{"formula": "rhombohedral Ta₅Mo₂", "sg": "R-3m", "xc": "r²SCAN+SOC", "density of states within about 0.2 eV of the Fermi level [states/eV per atom]": 0.935}
{"formula": "hexagonal La₂Cu₃Al", "sg": "P6₃/mmc", "xc": "vdW-DF3-opt1", "computed band gap [eV]": 0.00}
{"formula": "hexagonal La₃Rh₂CuIn₃(10-10)", "sg": "P-62m", "case": "film thickness 19.5 Å", "xc": "PBEsol", "surface energy [J/m²]": 1.13}
{"formula": "monoclinic CsBe₂I₅", "sg": "C2", "case": "neutral I vacancy (V_I) (site 2 of 3), 32-atom cell, μi = μi(pure element)", "xc": "r2SCAN", "remark": "doubtful: it includes the strain energy of another functional's geometry", "formation energy [eV]": 3.38}